First-principles data

Task: estimate the harmonic transition-state theory on RPBE//rev-vdW-DF2 result for dissociation of adsorbed SiH₃N(CH₃)₂ into adsorbed N(CH₃)₂ and SiH₃ on the Si-terminated (112) surface of tetragonal WSi₂ carrying 6.4 Br atoms per nm² (surface cell area 1.24 nm²) (remark: the surface itself rearranges; the layer has a lower arrangement that the search missed; may be too fast, as any rise to the separated fragments isn't counted; the reactant is unbound in this method, so this means little).
Answer: log10 k_fwd (s⁻¹) at 200 °C -24.0, log10 k_fwd (s⁻¹) at 300 °C -18.1 and log10 k_fwd (s⁻¹) at 400 °C -13.9

Q: What does harmonic transition-state theory on rev-vdW-DF2 give for Rh(CH₂CHCHCH₂)* → Rh* + CH₂CHCHCH₂* on the Rh(100) surface (remark: this method missed its lab check on barriers)?
A: The log10 k_fwd (s⁻¹) at 200 °C is 9.5, the log10 k_fwd (s⁻¹) at 300 °C is 10.1, the log10 k_fwd (s⁻¹) at 400 °C is 10.4 and the log10 of the reverse rate constant in s⁻¹ at 300 °C, per site at unit coverages is 8.8.

Q: What does harmonic transition-state theory on RPBE//rev-vdW-DF2 give for the reaction Ni(CH2CHCH2)(Cp)* → Ni(cyclo[CCHCHCHCH])(CH2CHCH2)* + H* on Ni/Si-terminated NiSi(111) precovered with 3.5 CH3 per nm² (surface cell area 1.16 nm²) (remark: the layer rearranges into a higher form than its reference, and a lower one may exist; the barrier may be far too high, as the path may not begin at the reactant's lowest pose; may be too fast, as any rise to the separated fragments isn't counted; the reactant is unbound in this method, so this means little)?
A: The log10 k_fwd (s⁻¹) at 200 °C is -0.9, the log10 k_fwd (s⁻¹) at 300 °C is 1.6 and the log10 k_fwd (s⁻¹) at 400 °C is 3.3.

Task: estimate the harmonic transition-state theory on optB88-vdW//rev-vdW-DF2 result for the reaction Ni(tmeda)Cl2* → NiCl2* + tmeda* on Al/Ni-terminated NiAl(110) precovered with 7.3 CH3 per nm² (1.64 nm² cell, tmeda: tetramethylethylenediamine) (remark: the same calculation in rev-vdW-DF2 missed its lab check on clean surfaces' barriers; DFT didn't follow the whole path; may be too fast, as any rise to the separated fragments isn't counted).
Answer: log10 k_fwd (s⁻¹) at 200 °C 4.2, log10 k_fwd (s⁻¹) at 300 °C 5.7 and log10 k_fwd (s⁻¹) at 400 °C 6.8

Task: estimate the harmonic transition-state theory on rev-vdW-DF2 result for the reaction Ir(C2H4)(acac)* → Ir(C2H4)* + acac* on Ir(100) (acac: acetylacetonate) (remark: this method missed its lab check on barriers; the saddle is mainly another motion than the bond's breaking).
Answer: log10 k_fwd (s⁻¹) at 200 °C 10.1, log10 k_fwd (s⁻¹) at 300 °C 10.5, log10 k_fwd (s⁻¹) at 400 °C 10.9 and log10 of the reverse rate constant in s⁻¹ at 300 °C, per site at unit coverages 8.8

Q: What does harmonic transition-state theory on rev-vdW-DF2 give for the reaction cyclo[CCH₂CHCHCHCH₂CH₂CH]* → cyclo[CCHCH₂CH₂CHCHCHCH]* + H* on Al/Cu-terminated θ-CuAl₂(101) (remark: this method missed its lab check on barriers)?
A: The log10 k_fwd (s⁻¹) at 200 °C is 2.7, the log10 k_fwd (s⁻¹) at 300 °C is 4.5, the log10 k_fwd (s⁻¹) at 400 °C is 5.8 and the log10 of the reverse rate constant in s⁻¹ at 300 °C, per site at unit coverages is 5.3.

Q: What does harmonic transition-state theory on rev-vdW-DF2 give for the surface reaction MoF₆* + Si* ⟶ MoF₅* + SiF* on the Mo(111) slab (remark: this method missed its lab check on barriers; the path may rise further; only an estimate, as no saddle converged)?
A: The log10 of the forward rate constant in site⁻¹ s⁻¹ at 200 °C and unit coverages is 7.7, the log10 of the forward rate constant in site⁻¹ s⁻¹ at 300 °C and unit coverages is 8.3, the log10 of the forward rate constant in site⁻¹ s⁻¹ at 400 °C and unit coverages is 8.8 and the log10 of the reverse rate constant in s⁻¹ at 300 °C, per site at unit coverages is -6.2.

Task: estimate the harmonic transition-state theory on r2SCAN+rVV10//rev-vdW-DF2 result for the reaction NiCl₂* → NiCl* + Cl* on Ni-terminated δ-Ni₂Si(100) (axes b < a < c) precovered with 7.6 CH₃ per nm² (surface cell area 1.05 nm²) (remark: the same calculation in rev-vdW-DF2 missed its lab check on clean surfaces' barriers; the saddle has no imaginary mode on a rigid slab; the layer rearranges into a higher form than its reference, and a lower one may exist; the search may have missed a lower arrangement of the layer).
Answer: log10 k_fwd (s⁻¹) at 200 °C 9.7, log10 k_fwd (s⁻¹) at 300 °C 10.2, log10 k_fwd (s⁻¹) at 400 °C 10.5 and log10(s_r) at 300 °C, with s_r the reactive sticking coefficient without blocking by the layer 0.0

Q: What does harmonic transition-state theory on r2SCAN+rVV10//rev-vdW-DF2 give for the elementary step RuF₅* → RuF₄* + F* on Al-covered Ru(0001) with 13.8 preadsorbed Al atoms per nm² (surface cell area 1.02 nm²) (remark: the same calculation in rev-vdW-DF2 missed its lab check on clean surfaces' barriers; an adsorbed state may be short-lived; it may split as it lands; may be too fast, as any rise to the separated fragments isn't counted; further bonds break past the saddle)?
A: The log10 k_fwd (s⁻¹) at 200 °C is 12.2, the log10 k_fwd (s⁻¹) at 300 °C is 12.4 and the log10 k_fwd (s⁻¹) at 400 °C is 12.5.

Q: What does harmonic transition-state theory on RPBE//rev-vdW-DF2 give for SiHI₃(a) → SiI₃(a) + H(a) on the Si-terminated (110) face of Mo₅Si₃ (remark: it probably has a faster way to split; DFT didn't follow the whole path; the reactant is unbound in this method, so this means little)?
A: The log10 k_fwd (s⁻¹) at 200 °C is 8.2, the log10 k_fwd (s⁻¹) at 300 °C is 9.0 and the log10 k_fwd (s⁻¹) at 400 °C is 9.5.

Task: estimate the harmonic transition-state theory on optB88-vdW//rev-vdW-DF2 result for the surface reaction RhH(PF₃)₂(ads) + H(ads) → Rh(PF₃)₂(ads) + H₂(ads) on Al/Rh-terminated RhAl(110) (remark: the same calculation in rev-vdW-DF2 missed its lab check on barriers; only an estimate, as no saddle converged).
Answer: log10 of the forward rate constant in site⁻¹ s⁻¹ at 200 °C and unit coverages 9.5, log10 of the forward rate constant in site⁻¹ s⁻¹ at 300 °C and unit coverages 10.2, log10 of the forward rate constant in site⁻¹ s⁻¹ at 400 °C and unit coverages 10.7 and log10 of the reverse rate constant in s⁻¹ at 300 °C, per site at unit coverages 11.8

Task: estimate the harmonic transition-state theory on optB88-vdW//rev-vdW-DF2 result for the reaction tmm* → CH2C(CH)CH2* + H* on Al/Ru-terminated RuAl(110) (tmm: trimethylenemethane) (remark: the same calculation in rev-vdW-DF2 missed its lab check on barriers).
Answer: log10 k_fwd (s⁻¹) at 200 °C 8.0, log10 k_fwd (s⁻¹) at 300 °C 8.9, log10 k_fwd (s⁻¹) at 400 °C 9.5 and log10 of the reverse rate constant in s⁻¹ at 300 °C, per site at unit coverages 8.4

Q: What does harmonic transition-state theory on rev-vdW-DF2 give for CCC* → C2* + C* on Co/Si-terminated CoSi₂(110) (remark: this method missed its lab check on barriers)?
A: The log10 k_fwd (s⁻¹) at 200 °C is -6.3, the log10 k_fwd (s⁻¹) at 300 °C is -2.9, the log10 k_fwd (s⁻¹) at 400 °C is -0.5 and the log10 of the reverse rate constant in s⁻¹ at 300 °C, per site at unit coverages is 2.0.

Task: estimate the harmonic transition-state theory on RPBE//rev-vdW-DF2 result for the SiBrCl₂* → SiBrCl* + Cl* step on ZrSi₂(021) with Si termination and axes c < a < b (remark: the barrier may be too low, as DFT didn't follow the whole path).
Answer: log10 k_fwd (s⁻¹) at 200 °C 8.1, log10 k_fwd (s⁻¹) at 300 °C 8.9, log10 k_fwd (s⁻¹) at 400 °C 9.4 and log10 of the reverse rate constant in s⁻¹ at 300 °C, per site at unit coverages 3.2

Q: What does harmonic transition-state theory on RPBE//rev-vdW-DF2 give for the surface reaction Si₂H₆* + F* → SiH₃SiH₂* + HF* on an Si/Ti-terminated C54-TiSi₂(131) slab in the a < b < c axis setting?
A: The log10 of the forward rate constant in site⁻¹ s⁻¹ at 200 °C and unit coverages is -9.1, the log10 of the forward rate constant in site⁻¹ s⁻¹ at 300 °C and unit coverages is -5.3 and the log10 of the forward rate constant in site⁻¹ s⁻¹ at 400 °C and unit coverages is -2.6.

Task: estimate the harmonic transition-state theory on optB88-vdW//rev-vdW-DF2 result for the reaction AlH3Cl* → AlH2Cl* + H* on Al/Cu-terminated η2-CuAl(001) (axes b < c < a) (remark: the same calculation in rev-vdW-DF2 missed its lab check on barriers).
Answer: log10 k_fwd (s⁻¹) at 200 °C 8.4, log10 k_fwd (s⁻¹) at 300 °C 9.1, log10 k_fwd (s⁻¹) at 400 °C 9.7 and log10 of the reverse rate constant in s⁻¹ at 300 °C, per site at unit coverages 10.3